Computed values

Q: What does LAK on r2SCAN geometries give for an O atom (bonded to 1 In, 1 Ga and 1 Zn; 3.40 Å from the defect) at an O vacancy (charge +2; the missing O was bonded to 1 In and 2 Ga; nearest metals In at 2.5 Å, Ga at 2.6 Å, Ga at 2.8 Å, Zn at 3.3 Å and Zn at 3.3 Å) in amorphous InGaZnO4 of low density (4.75 g/cm³) (remark: such values missed their lab check; a learned potential made the glass)?
A: The quadrupole coupling C_Q of ¹⁷O is 5.86 MHz.

Task: estimate the LAK on r2SCAN geometries result for an O atom (bonded to 2 In and 1 Ga at 1.81 to 2.13 Å) in amorphous oxide with a metal composition of In:Ga:Zn = 2:2:1 (quenched sample no. 4, free of defects) (remark: such values missed their lab check; a learned potential made the glass).
Answer: quadrupole coupling C_Q of ¹⁷O 4.44 MHz

Q: What does HSE06 on r2SCAN geometries give for an O atom (of a hydroxyl; neighbours Ga at 1.83 Å (which has 4 O), Ga at 2.07 Å (5 O); H at 0.983 Å; 0.98 Å from the defect) at interstitial H (charge +1; as a hydroxyl; nearest metals Ga at 2.3 Å, Ga at 2.6 Å, Ga at 2.6 Å, Ga at 2.7 Å and Ga at 2.9 Å) in amorphous indium gallium oxide with an atomic In:Ga ratio of 1:5 (remark: such values missed their lab check; a learned potential made the glass)?
A: The quadrupole coupling C_Q of ¹⁷O is 7.37 MHz and the field-gradient asymmetry η is 0.59.

Q: What does HSE06 on r2SCAN geometries give for an O atom (bonded to 2 Ga and 1 Zn at 1.79 to 1.98 Å) in amorphous In-Ga-Zn oxide (In:Ga:Zn = 2:1:2) (defect-free, quenched sample 3) (remark: such values missed their lab check; a learned potential made the glass)?
A: The quadrupole coupling C_Q of ¹⁷O is 2.84 MHz.

Q: What does HSE06 on r2SCAN geometries give for an O atom (bonded to 4 In; to 3 In without the defect; 2.31 Å from the defect) at an O vacancy (charge +2; the missing O was bonded to 4 In; nearest metals In at 2.1 Å, In at 2.2 Å, In at 2.3 Å, In at 2.3 Å and In at 3.4 Å) in amorphous indium zinc oxide with an atomic In:Zn ratio of 5:1 (remark: such values missed their lab check; a learned potential made the glass; includes a lasting rearrangement of the glass)?
A: The quadrupole coupling C_Q of ¹⁷O is 4.57 MHz.

Q: What does r2SCAN meta-GGA give for an O atom (bonded to 1 Ga and 3 Zn at 1.87 to 2.21 Å) in amorphous In-Ga-Zn oxide (In:Ga:Zn = 1:1:2) (defect-free, quenched sample 3) (remark: such values missed their lab check; a learned potential made the glass)?
A: The quadrupole coupling C_Q of ¹⁷O is -4.57 MHz and the field-gradient asymmetry η is 0.76.

Task: estimate the r2SCAN meta-GGA result for an O atom (bonded to 3 In at 2.04 to 2.17 Å) in amorphous In-Ga-Zn oxide (In:Ga:Zn = 2:1:1) (defect-free, quenched sample 7) (remark: such values missed their lab check; a learned potential made the glass; the sign means little, as η is near 1).
Answer: quadrupole coupling C_Q of ¹⁷O -4.88 MHz and field-gradient asymmetry η 0.95

Q: What does r2SCAN meta-GGA give for an O atom (bonded to 3 In and 1 Ga; 3.27 Å from the defect) at an O vacancy (charge 0; the missing O was bonded to 1 In and 2 Ga; nearest metals In at 1.7 Å, Ga at 1.8 Å, Ga at 2.5 Å, Ga at 3.3 Å and In at 3.4 Å) in amorphous indium gallium oxide with an atomic In:Ga ratio of 2:1 (remark: such values missed their lab check; a learned potential made the glass; includes a lasting rearrangement of the glass)?
A: The quadrupole coupling C_Q of ¹⁷O is -2.51 MHz and the field-gradient asymmetry η is 0.83.

Task: estimate the HSE06 on r2SCAN geometries result for an O atom (bonded to 4 In; 2.56 Å from the defect) at interstitial H (charge -1; as H on metal; nearest metals In at 1.8 Å, In at 2.0 Å, In at 2.4 Å, In at 3.2 Å and In at 3.6 Å) in amorphous oxide with a metal composition of In:Ga:Zn = 4:1:1 (remark: such values missed their lab check; a learned potential made the glass; the structure isn't a minimum in HSE06; usually not the lowest form at this charge; includes a lasting rearrangement of the glass).
Answer: quadrupole coupling C_Q of ¹⁷O -1.41 MHz

Q: What does r2SCAN meta-GGA give for an O atom (bonded to 3 In and 1 Zn; 3.18 Å from the defect) at an O vacancy (charge +2; the missing O was bonded to 1 In, 1 Ga and 2 Zn; nearest metals In at 2.2 Å, Zn at 2.6 Å, Zn at 2.8 Å, Ga at 2.9 Å and Zn at 3.0 Å) in amorphous oxide with a metal composition of In:Ga:Zn = 5:1:6 (remark: such values missed their lab check; a learned potential made the glass; the structure isn't a minimum in HSE06)?
A: The quadrupole coupling C_Q of ¹⁷O is -2.64 MHz and the field-gradient asymmetry η is 0.77.

Q: What does r2SCAN meta-GGA give for an O atom (bonded to 3 In and 1 Zn; 3.94 Å from the defect) at an O vacancy holding one H (charge +1; as H on metal; the missing O was bonded to 2 In and 2 Ga; nearest metals Ga at 2.1 Å, In at 2.2 Å, In at 2.2 Å, Ga at 2.4 Å and In at 3.5 Å) in amorphous oxide with a metal composition of In:Ga:Zn = 3:2:1 (remark: such values missed their lab check; a learned potential made the glass)?
A: The quadrupole coupling C_Q of ¹⁷O is 1.24 MHz and the field-gradient asymmetry η is 0.85.

Q: What does HSE06 on r2SCAN geometries give for an O atom (bonded to 3 In; 3.36 Å from the defect) at interstitial H (charge -1; as H on metal; nearest metals Zn at 1.6 Å, In at 2.1 Å, In at 3.1 Å, In at 3.6 Å and Zn at 3.6 Å) in amorphous indium zinc oxide with an atomic In:Zn ratio of 2:1 (remark: such values missed their lab check; a learned potential made the glass; usually not the lowest form at this charge)?
A: The quadrupole coupling C_Q of ¹⁷O is 5.29 MHz.

Task: estimate the HSE06 on r2SCAN geometries result for an O atom (of a hydroxyl; neighbours Zn at 2.00 Å (which has 4 O), Zn at 2.17 Å (4 O), In at 2.33 Å (4 O); H at 0.977 Å; 0.98 Å from the defect) at interstitial H (charge -1; as a hydroxyl; nearest metals Zn at 2.4 Å, Zn at 2.5 Å, Zn at 2.6 Å, Zn at 2.6 Å and Zn at 2.7 Å) in amorphous indium zinc oxide with an atomic In:Zn ratio of 1:3 (remark: such values missed their lab check; a learned potential made the glass; it may ionize in a larger cell; metals trap two of the electrons, and in HSE06 such forms are almost never as stable as charge +1).
Answer: quadrupole coupling C_Q of ¹⁷O -5.71 MHz and field-gradient asymmetry η 0.39

Q: What does LAK on r2SCAN geometries give for an O atom (bonded to 3 Ga; 3.34 Å from the defect) at interstitial H (charge -1; as a hydroxyl; nearest metals Ga at 2.6 Å, Ga at 2.6 Å, Ga at 2.8 Å, Ga at 2.8 Å and Ga at 2.9 Å) in am-Ga2O3 (remark: such values missed their lab check; a learned potential made the glass; metals trap two of the electrons, and in HSE06 such forms are almost never as stable as charge +1)?
A: The quadrupole coupling C_Q of ¹⁷O is 4.24 MHz.

Task: estimate the HSE06 on r2SCAN geometries result for an O atom (neighbours Zn at 2.02 Å (which has 4 O), In at 2.15 Å (5 O), In at 2.17 Å (6 O), Zn at 2.23 Å (5 O); 3.23 Å from the defect) at an O vacancy holding one H (charge +1; as H on metal; the missing O was bonded to 2 In and 2 Zn; nearest metals Zn at 1.8 Å, In at 2.1 Å, In at 2.5 Å, Zn at 2.6 Å and In at 3.1 Å) in amorphous In-Ga-Zn oxide (In:Ga:Zn = 3:1:2) (remark: such values missed their lab check; a learned potential made the glass).
Answer: quadrupole coupling C_Q of ¹⁷O 4.19 MHz and field-gradient asymmetry η 0.28

Task: estimate the r2SCAN meta-GGA result for an O atom (bonded to 4 Zn; 3.35 Å from the defect) at an O vacancy holding one H (charge +1; as H on metal; the missing O was bonded to 3 In and 1 Zn; nearest metals Zn at 1.9 Å, In at 2.2 Å, In at 2.6 Å, In at 2.7 Å and Zn at 2.7 Å) in amorphous indium zinc oxide with an atomic In:Zn ratio of 1:1 (remark: such values missed their lab check; a learned potential made the glass; the sign means little, as η is near 1).
Answer: quadrupole coupling C_Q of ¹⁷O 2.31 MHz and field-gradient asymmetry η 0.92

Task: estimate the HSE06 on r2SCAN geometries result for an O atom (bonded to 1 Ga and 2 Zn; 2.60 Å from the defect) at an O vacancy holding two H (charge +2; as one H on metal and a hydroxyl; the missing O was bonded to 1 In, 1 Ga and 2 Zn; nearest metals Ga at 1.9 Å, Zn at 2.0 Å, Zn at 2.2 Å, In at 3.1 Å and Ga at 3.5 Å) in amorphous In-Ga-Zn oxide (In:Ga:Zn = 1:3:6) (remark: such values missed their lab check; a learned potential made the glass; the sign means little, as η is near 1).
Answer: quadrupole coupling C_Q of ¹⁷O 3.05 MHz

Task: estimate the LAK on r2SCAN geometries result for an O atom (bonded to 2 In and 1 Zn; 3.66 Å from the defect) at an O vacancy holding two H (charge 0; as two H on metals; the missing O was bonded to 4 In; nearest metals In at 2.3 Å, In at 2.6 Å, In at 2.6 Å, In at 2.8 Å and Zn at 3.0 Å) in amorphous indium zinc oxide with an atomic In:Zn ratio of 1:2 (remark: such values missed their lab check; a learned potential made the glass).
Answer: quadrupole coupling C_Q of ¹⁷O 3.26 MHz

Task: estimate the HSE06 on r2SCAN geometries result for an O atom (bonded to 4 In; 3.71 Å from the defect) at interstitial H (charge +1; as a hydroxyl; nearest metals In at 2.7 Å, In at 2.8 Å, In at 2.9 Å, In at 2.9 Å and In at 3.0 Å) in amorphous oxide with a metal composition of In:Ga:Zn = 2:3:1 (remark: such values missed their lab check; a learned potential made the glass; the sign means little, as η is near 1).
Answer: quadrupole coupling C_Q of ¹⁷O -2.52 MHz

Q: What does r2SCAN with semicore states give for an O atom (bonded to 2 In, 1 Ga and 1 Zn at 1.89 to 2.26 Å) in amorphous oxide with a metal composition of In:Ga:Zn = 4:2:3 (quenched sample no. 4, free of defects) (remark: such values missed their lab check; a learned potential made the glass)?
A: The quadrupole coupling C_Q of ¹⁷O is 2.67 MHz.

Q: What does r2SCAN with semicore states give for an O atom (bonded to 3 Ga at 1.82 to 1.92 Å) in amorphous gallium zinc oxide with an atomic Ga:Zn ratio of 5:1 (quenched sample no. 2, free of defects) (remark: such values missed their lab check; a learned potential made the glass)?
A: The quadrupole coupling C_Q of ¹⁷O is 4.41 MHz.

Q: What does LAK on r2SCAN geometries give for an O atom (neighbours Ga at 1.86 Å (which has 4 O), In at 2.10 Å (5 O), In at 2.27 Å (6 O); 2.73 Å from the defect) at an O vacancy (charge +2; the missing O was bonded to 1 In, 1 Ga and 2 Zn; nearest metals Zn at 2.0 Å, Zn at 2.3 Å, In at 2.6 Å, Ga at 2.9 Å and Ga at 3.2 Å) in amorphous In-Ga-Zn oxide (In:Ga:Zn = 5:1:3) (remark: such values missed their lab check; a learned potential made the glass; includes a lasting rearrangement of the glass)?
A: The quadrupole coupling C_Q of ¹⁷O is -5.42 MHz and the field-gradient asymmetry η is 0.79.

Q: What does r2SCAN meta-GGA give for an O atom (bonded to 3 In and 1 Ga at 1.90 to 2.49 Å) in amorphous In-Ga oxide (In:Ga = 3:1) (defect-free, quenched sample 2) (remark: such values missed their lab check; a learned potential made the glass; the sign means little, as η is near 1)?
A: The quadrupole coupling C_Q of ¹⁷O is -2.38 MHz and the field-gradient asymmetry η is 0.97.

Task: estimate the LAK on r2SCAN geometries result for an O atom (bonded to 1 In and 2 Ga; 3.34 Å from the defect) at an O vacancy holding one H (charge +1; as H on metal; the missing O was bonded to 3 Ga; nearest metals Ga at 1.7 Å, Ga at 2.7 Å, Zn at 3.2 Å, Ga at 3.3 Å and Zn at 3.5 Å) in amorphous oxide with a metal composition of In:Ga:Zn = 1:2:1 (remark: such values missed their lab check; a learned potential made the glass).
Answer: quadrupole coupling C_Q of ¹⁷O 4.35 MHz